monoclinic Ga₂O₃, Fe dopant on a Ga site (Fe_{Ga}), octahedral Ga site, charge state +1, 2 unpaired electrons, no free-carrier scattering, 1×10²⁰ cm⁻³, direction-averaged
functional: PBEsol (partly with r2SCAN force constants) + T-matrix and Boltzmann transport
remark: the same calculation in r2SCAN missed its lab check on dopants that give free carriers; the defect's scattering is probably a little low; leaves out scattering by the defect's spin or reorientation; the change in the bonds probably reaches beyond the atoms calculated; sensitive to a small gap between the defect's levels
κL (300 K, defect IFC perturbation only): 16.1 W m⁻¹ K⁻¹

In-Ga-Zn oxide (amorphous, 2:1:3 metal atomic ratio), Ga atom (with a share of the trapped electrons; neighbours O at 1.88, 1.93 and 1.96 Å; nearest metal Zn at 2.65 Å; 1.74 Å from the defect) at an O vacancy holding one H (charge -1; as H on metal; the missing O was bonded to 1 In, 1 Ga and 1 Zn; nearest metals Zn at 1.7 Å, Ga at 1.7 Å, In at 2.3 Å, In at 2.8 Å and Zn at 3.2 Å)
functional: LAK ΔSCF on r2SCAN geometries
remark: not checked against measurements; a learned potential made the glass; it may ionize in a larger cell; metals trap two of the electrons, and in HSE06 such forms are almost never as stable as charge +1; without the cell's charged background, about 0.2 eV higher per unit of positive charge
Ga 2p chemical shift in binding energy, referenced to the average of all Ga sites in the defect-free film: -0.91 eV

HBr-treated MoO₃(010) (alpha phase, bare before treatment, 5.4 molecules adsorbed per nm²), removal of one surface atom as H2O(g), lateral cell area of 1.29 nm²
functional: HSE06//r2SCAN+rVV10
remark: not checked against measurements; a rebuilt layer, which a real surface needn't reach; an upper bound; the slab may be too thin
ΔE_removal at the most favorable site found, with any ligands drawn from the surface: 1.48 eV

reaction Ni(iPr-dad)2* → Ni(iPr-dad)* + iPr-dad* on Ni/Si-terminated NiSi(111) precovered with 2.6 H per nm², 1.54 nm² cell, iPr-dad: 1,4-diisopropyl-1,4-diazabutadiene
functional: harmonic transition-state theory on RPBE//rev-vdW-DF2
remark: the layer rearranges into a higher form than its reference, and a lower one may exist; any barrier to entering the layer is left out; DFT didn't follow the whole path; the saddle is mainly another motion than the bond's breaking; may be too fast, as any rise to the separated fragments isn't counted
base-10 logarithm of the reaction probability per incident gas molecule at 300 °C, if not blocked by the layer: -27.9

Ti on In's site near the interface of amorphous HfO2 on amorphous In3GaZn2O8, 0.9 Å into the amorphous In3GaZn2O8 from interface 2, at a site bonded to 6 O, Fermi level at the VBM of amorphous In3GaZn2O8, against hcp Ti and tetragonal In
functional: HISS
remark: one site in one model; a hybrid's energy for a metal is a doubtful reference; not checked against measurements
defect formation energy in charge state +1: -7.31 eV
defect formation energy in charge state 0: -4.01 eV

bare MgO(100) surface, surface Mg atom (bonded to 5 O, and to F of the adsorbate; 0.1 Å above the adsorbate-free surface's top heavy atom; one of 4 alike) beside the adsorbed product of the step WF6 → WF5* + F*, θ = 0.71 nm⁻²
functional: r2SCAN+rVV10
remark: the product may have lower forms
shortest Mg–O bond length: 2.06 Å
longest Mg–O bond length: 2.23 Å
magnesium–fluorine bond distance to the adsorbate: 2.02 Å

Si-terminated bare CoSi₂(111) surface (outermost trilayer Si-Co-Si), C atom (bonded to 3 H and N; C-N 1.49 Å; one of 5 alike) of intact adsorbed Al(NMe2)3, θ = 0.91 nm⁻²
functional: PBEsol ΔSCF on r2SCAN+rVV10 geometries
remark: its lab check passed, but had no case like this
BE(C 1s) relative to the Fermi edge with single-line experimental calibration: 285.43 eV

non-crystalline Ga-Zn oxide of metal composition Ga:Zn = 5:1, O atom (neighbours Ga at 1.82 Å (which has 4 O), Ga at 1.84 Å (5 O), Ga at 2.31 Å (5 O); 3.41 Å from the defect) at an O vacancy holding one H (charge +1; as H on metal; the missing O was bonded to 3 Ga; nearest metals Ga at 1.6 Å, Ga at 1.9 Å, Ga at 2.3 Å, Ga at 3.2 Å and Ga at 3.6 Å)
functional: r2SCAN meta-GGA
remark: not checked against measurements; a learned potential made the glass; includes a lasting rearrangement of the glass; without the cell's charged background, about 0.2 eV higher per unit of positive charge; with the core hole its sign may differ
initial-state O 1s core-level shift (CLS) from the mean O binding energy in the defect-free film: -0.59 eV
initial-state O 1s core-level shift (CLS) from the same atom's binding energy in the pristine structure: 0.91 eV

clean Mo(110) surface, band of the Mo-N stretch of N bonded to two C and two Mo (mixed with the skeletal bend at N bonded to two C and two Mo; one mode per cell) at the reacting site after the step NMe2* → MeN=CH2* + H* (earlier: NMe2 is adsorbed alone), lateral cell size 1.1 nm²
functional: DFT (PBEsol)
remark: the product may have lower forms
bond length averaged over the stretching bonds: 2.110 Å

step Rh(acac)3* → Rh(CH₃C(O)CHC(CH₂)O)(acac)2* + H* on the (211) face of rhodium precovered by 5.6 O atoms per nm², 1.78 nm² cell, acac: acetylacetonate
functional: rev-vdW-DF2
remark: this method missed its lab check on clean surfaces' barriers
activation barrier relative to the adsorbed reactant: 0.53 eV
ETS(covered) − ETS(clean), both relative to the gas phase: 1.47 eV

H interstitial in amorphous SnO₂, mean over samples
functional: HSE06 (relaxed in HSE06) + transition-state theory with r2SCAN prefactors
remark: a learned potential made the glass; the activation energy is too high, to judge by measurements on In-Ga-Zn oxides
defect diffusivity at 100 °C in charge state +1, as log10(D in cm²/s): -18.7
defect diffusivity at 200 °C in charge state +1, as log10(D in cm²/s): -15.1
defect diffusivity at 300 °C in charge state +1, as log10(D in cm²/s): -12.7
defect diffusivity at 400 °C in charge state +1, as log10(D in cm²/s): -11.1

aqueous reaction of water with the InN model cluster InCl₂(H₂O)-NHIn(OH)₂(H₂O) that breaks the In–N bond, hydrolysis pathway, in pure water, 3 extra water molecules treated explicitly
functional: ωB97M-V/SMD//B3LYP-D4
remark: this method missed its lab check; includes the metal's uptake of water; the metal may hold too few waters; forms with a further bridge, which can be much lower, were left out
electronic energy of the reactant complex relative to the isolated reactants: -92.1 kJ mol⁻¹
electronic energy of the transition state relative to the separated reactants (In-N breaks and 2 H transfers): -18.8 kJ/mol
product complex (PC) electronic energy relative to infinitely separated reactants: -102.5 kJ mol⁻¹